Calculated properties

Within PBEsol on r2SCAN+rVV10 geometries, an unsupported 6-cation-layer HfO2 (-111) slab cleaved from the monoclinic P21/c phase (bare, doped with 2 Lu for Hf and 1 O vacancy per 44 Å² cell, dopants in the second cation layer) (remark: the same calculation in r2SCAN+rVV10 missed its lab check; includes a move of the O vacancy to the surface) is found to have a ΔE_seg(Lu) relative to the middle of the film, < 0 if favorable of -0.483 eV per Lu.

Within RPBE on r2SCAN geometries, the Y_Au defect in cubic Au (gold) [Fm-3m, cubic] (remark: not checked against measurements) is found to have a dissolution energy of Y, referenced to bulk Y of -2.43 eV.

Within PBEsol ΔSCF on r2SCAN+rVV10 geometries, an N atom (in C2H6N; bonded to 2 C, and to Si of the surface) of reacted HfCp(NMe2)3 (split into C9H17HfN2 (on Ge) and C2H6N (on Si)) on p(2×2) asymmetric-dimer phase of clean Si0.5Ge0.5(100) (coverage 0.82 per nm²) (remark: not checked against measurements; one random arrangement of the alloy; other products may be lower) is found to have a core-level N 1s binding-energy shift relative to N bonded to 2 C and Hf in gaseous HfCp(NMe2)3, a mean over 3 such atoms of 0.07 eV.

Within r2SCAN+rVV10 on rev-vdW-DF2 geometries, an ordered monolayer of the carboxylic acid C7HF5O2 (R-COOH → RCOO* + H*, R = pentafluorophenyl, H* on a surface anion) on unpassivated (110) face of rutile-structured TiO2 (2.09 molecules per nm², 2 per cell) (remark: this kind of calculation missed its lab check; sensitive to the slab's thickness; such changes were mostly too negative) is found to have a WF shift vs. uncoated substrate (flat-band vacuum-level step) of -0.60 eV.

An ordered alloy with Ta on 1 of 16 Mo sites in Mo [Im-3m] (neutral Mo15Ta cell of symmetry Pm-3m, in tension along [100], other stresses relaxed) was studied in RPBE (remark: not checked against measurements; earlier instabilities weren't tested; too small to tell from the k-mesh's error), where its relative change in theoretical tensile strength σ_th vs. the pure host equals -1.2 %.

Within transition-state theory on r2SCAN+rVV10, the reaction Sr-O + NH3 → Sr-NH2 + H-O of one molecule with one Sr-O bond in a-SrTiO3 (at one 2.5 Å bond picked as typical, with the attacked Sr bonded to 8 O, and the leaving O to 1 Ti and 4 Sr at angles of 87°, 95°, 104° and 105° to the bond) (remark: not checked against measurements; a learned potential made the glass; other bonds change too; the search is unsure in glasses with a metal; includes the molecule's move from another atom, where it may react more easily; the attacked bond doesn't fully break; no tunnelling or back reaction) is found to have a base-10 logarithm of the unimolecular rate constant in s⁻¹ for reaction of the pre-reactive complex at 400 °C of 4.2 and a base-10 logarithm of the unimolecular rate constant in s⁻¹ for reaction of the pre-reactive complex at 900 °C of 8.2.

Mo replacing Co at the Σ11 (113)[1-10] STGB in fluorite-structure CoSi2 (one solute atom per 0.94 nm²) was studied in r2SCAN (remark: not checked against measurements; the fracture surfaces are metastable; the host has moments that may be an artifact), where its free-surface segregation energy from its most stable form, off the lattice sites beside an empty Co site, in bulk CoSi2 (negative if bound) (solute at its most stable site on either fracture surface) equals -2.12 eV.

Within HISS, O on C's site with added H near the interface of SiO2 on 4H-SiC(11-20) (2.5 Å into the 4H-SiC from interface 1) (remark: one site in one model; includes a wider rearrangement of the stack; the same calculation in HSE06 missed its lab check) is found to have a +2/+1 CTL referenced to the 4H-SiC VBM of 0.12 eV.

An O atom (bonded to C; one of 2 alike) of intact adsorbed W(CO)6 on bare AlN(10-10) (coverage 1.08 per nm²) was studied in r2SCAN ΔSCF on r2SCAN+rVV10 geometries (remark: its lab check passed, but had no case like this; at best metastable, as a reacted form is lower; a bond of the surface opens), where its O 1s BE (vs. E_vac of the adsorbate-free surface, one-point calibration to experiment) equals 537.02 eV.

The reaction CoCp(CO)2 → Co(C5H5)(CO)* + CO* (dissociative adsorption) on clean Pt(111) (1.07 nm² cell) was studied in RPBE//r2SCAN+rVV10 (remark: r2SCAN+rVV10 missed its lab check on barriers; a structure isn't fully relaxed; its electronic state is in doubt), where its activation energy with respect to the adsorbed reactant equals 0.36 eV, its transition state energy with respect to the isolated reactants equals -0.51 eV and its activation energy of the reverse reaction equals 0.58 eV.

The Zn_Ga–Zr_Ga complex in beta-gallium oxide (charge +1, spin 1/2, on the Ga site with 4 O at a mean 1.84 Å and the Ga site with 6 O at a mean 2.00 Å, about C1 symmetry, nucleus: O with 3 Ga at 1.87 to 2.03 Å, 2.38 Å from the atom with the most spin) was studied in PBEsol on HSE06 geometries, where its Fermi contact hyperfine coupling a_iso of ¹⁷O equals -34.9 MHz, its ¹⁷O dipolar hyperfine coupling T (A∥ = a_iso + 2T) equals -42.7 MHz, its ¹⁷O quadrupole coupling constant equals 0.87 MHz and its Voronoi atomic spin population ρ equals 0.269 electrons.

An O atom (neighbours Ga at 1.85 Å (which has 4 O), In at 2.06 Å (5 O), In at 2.26 Å (5 O); 3.21 Å from the defect) at an O vacancy (charge 0; the missing O was bonded to 3 In and 1 Zn; nearest metals Zn at 1.7 Å, In at 1.8 Å, In at 2.6 Å, In at 3.1 Å and In at 3.3 Å) in amorphous phase of InGaZnO4 (3 K/ps quench) (1 eV broadening, energy scale calibrated to ZnO's measured peak) was studied in LAK with a full core hole on r2SCAN geometries (remark: not checked against measurements; a learned potential made the glass), where its O K-edge XAS peak cross-section (1st of 2 peaks) equals 0.76 Mb and its O K-edge XAS peak cross-section (peak 2 of 2) equals 1.05 Mb.